DFT results

formula  space group  system  method  migration barrier for K by vacancies along the easiest path, by a learned potential [eV]
K2MnO2  Ibam  ion: K, by: vacancy, directions: 1  a learned potential (on structures that it relaxed and DFT didn't)  0.02